Simulation summary

crystal  symmetry  system  theory  work function [eV]
Bi<sub>2</sub>ZnSr  I4/mmm  (118)-oriented surface  GGA-PBEsol  3.54
Hf<sub>3</sub>O  R-3c  (10-10)-oriented surface  GGA-PBEsol  3.25
BiSb<sub>3</sub>Te<sub>3</sub>  R-3m  (0001)-oriented surface  r2SCAN+rVV10  4.53
InBiTe<sub>2</sub>  R-3m  (10-14)-oriented surface  r2SCAN+rVV10  4.04